Computed values

## Ca<sub>5</sub>F<sub>38</sub>Ge<sub>2</sub>Ti<sub>5</sub> (#2)
r²SCAN+U results
formation energy: -3.6 eV per atom

## As<sub>2</sub>CoMnRb (#123)
DFT (r2SCAN) results
volume: 22 Å³ per atom

## CrSe<sub>2</sub>Tl (#160)
r²SCAN+rVV10 results
density: 7.44 g/cm³
energy above competing phases: -11 meV/atom
cohesive energy: 3.60 eV/atom
states at Fermi level: 0.08 per eV per atom

## AlBeNaP<sub>2</sub> (#156)
hybrid DFT (HSE06) results
formation energy: -0.6 eV per atom

## CdCl<sub>4</sub>Mn (#43)
a study of an altermagnet's splitting in HSE06 (with r²SCAN+U's k-mesh correction) results
mean altermagnetic splitting in HSE06: 0.052 eV

## AsFeLaN (#129)
DFT (r2SCAN) results
formation energy: -0.7 eV per atom

## ordered Cs<sub>0.5</sub>K<sub>0.5</sub>VCl<sub>3</sub> (#187)
r²SCAN+rVV10 results
largest atomic moment: 2.36 μB
magnetisation: 0.00 T
lead of parallel spins over the best other order: -169 meV per magnetic atom

## Al<sub>4</sub>C<sub>4</sub>Zr (#164), spin polarisation off
DFT (r2SCAN) results
shear modulus: 138 GPa
Young's modulus: 331 GPa

## B<sub>4</sub>Cd<sub>5</sub>Ti<sub>3</sub> (#187)
DFT (r2SCAN) results
net magnetic moment: 0.0 μB per atom

## Na2TaNbO6 (R3), gap: HSE06
the Bethe-Salpeter equation (on r²SCAN's bands) results
binding energy of the lowest singlet exciton by the Bethe-Salpeter equation: 1.635 eV
height of the first bright exciton above the lowest singlet: 132 meV
total oscillator strength of the first bright exciton: 0.65 per nm³
best-polarised oscillator strength of the first bright exciton: 1.0 per nm³
height of the lowest singlet exciton above the lowest triplet: 228.9 meV

## AlF<sub>2</sub>HO (#15)
DFT (r2SCAN) results
calculated band gap: 6.5 eV

## Rb2P2S6 (Immm)
r²SCAN+rVV10 results
formation energy: -0.8 eV per atom